Computed values

formula & symmetry & case & theory & remark & result \\
\hline
Ge (Fd-3m) with P on 0.781% of the Ge sites (3.4×10²⁰ cm⁻³) & - & periodic array of neutral dopants, at the undoped r2SCAN lattice & DFT (r2SCAN) & not checked against measurements; rough, as the carriers share unlike valleys & calculated shift in band-gap energy when only the dopants' lattice strain is included -0.004 eV \\
cubic TaC & Fm$\bar{3}$m & tantalum-site silver (Ag$_{\mathrm{Ta}}$), rich conditions defined by equilibrium with the elemental solids or by vacancy formation energies falling to zero, other intermetallic or compound phases disregarded & optB86b-vdW on r2SCAN geometries & not checked against measurements & E$_{sol}$(Ag), Ta-rich, μ_Ag = E$_{bulk}$(Ag) 4.89 eV; E$_{sol}$(Ag), C-rich, μ_Ag = E$_{bulk}$(Ag) 4.29 eV \\
gaseous Zr(NEtMe) & - & name: (ethylmethylamido)zirconium & B2GP-PLYP-D3(BJ)//ωB97X-D3(BJ) & not checked against measurements; a ground state's spin is unsure; spin-contaminated; an electronic state is unsure & vertical EA 0.18 eV; AEA 0.33 eV \\
gaseous [BH2(OiPr)]2 & - & - & PBE0-D3(BJ) & - & electric dipole moment 1.41 D; HOMO level -7.48 eV; calculated ΔE$_{HOMO}$-LUMO 7.34 eV; ZPVE 645.5 kJ/mol; S°(298 K) 438 J/(mol K); harmonic IR peak position of the most intense band 2572 cm⁻¹ \\
rhombohedral GeTe & - & germanium-site vanadium, Δμ$_{i}$ = 0 for all elements, relative to the elemental phases & r2SCAN+rVV10 with HSE06 band edges & not checked against measurements & defect formation enthalpy with the Fermi energy at midgap -0.73 eV; most stable charge state with the Fermi level at midgap 0.00 e \\
gas-phase reaction NbF5 + H2 → NbHF4 + HF & - & - & ωB97M(2)//PBE0-D3(BJ) & not checked against measurements & enthalpy change of the reaction at 298 K 155.7 kJ/mol \\
gaseous BCl2(OMe) & - & name: dichloro(methoxy)borane & B2GP-PLYP-D3(BJ)//ωB97X-D3(BJ) & not checked against measurements & vertical ionization potential 11.48 eV; IP_ad 10.93 eV \\
Co(0001) (FM state) with Ru on one Co site 4.0 Å deep & - & - & BEEF-vdW on rescaled rev-vdW-DF2 geometries & the same calculation in rev-vdW-DF2 missed its lab check on pure metals & reaction energy for substituting Ru for Co, consuming solid Ru and forming ferromagnetic solid Co 0.70 eV \\
SiCl$_{3}$ adsorbed on the Si-terminated C54-TiSi$_{2}$(111) surface precovered with 8.8 Si atoms/nm² & - & surface cell area 1.36 nm² & rev-vdW-DF2 & - & adsorbate net charge from Bader charge analysis -0.14 e; adsorption-induced work function shift Δφ 0.10 eV; upper end of the adsorbate's harmonic vibrational spectrum 551 cm⁻¹ \\
gaseous RuMe2 & - & name: dimethylruthenium & ωB97M-V without VV10//ωB97X-D3(BJ) & not checked against measurements & isotropic static electronic polarizability 10.8 Å^3 \\
α-cristobalite SiO2(101) with 4.9 single silanols per nm² & - & surface O atom (bonded to Si; accepting 2 H bonds from O; 0.4 Å below the adsorbate-free surface's top heavy atom) beside reacted 1,3-dimethylimidazol-2-ylidene (turned into C5H9N2 (with H from the slab, with no bond to the surface)), coverage 0.61 per nm² & r2SCAN on r2SCAN+rVV10 geometries & other products may be lower & ground-state Bader charge of O -1.55 e; Bader charge on O in the core-hole state, including the charge of the hole -0.87 e \\
clean (10$\bar{1}$0) face of Al$_{0.25}$Ga$_{0.75}$N & - & reaction NH3(g) → NH2* + H* (dissociative adsorption; NH2 goes to the Ga atom and H to the N atom) at two bonded surface atoms (bare Ga and bare N), 1.29 nm² surface cell & r2SCAN+rVV10 & one random arrangement of the alloy & N-Ga internuclear distance across the new bond in the optimized product structure 1.85 Å; H-N internuclear distance across the new bond in the optimized product structure 1.02 Å \\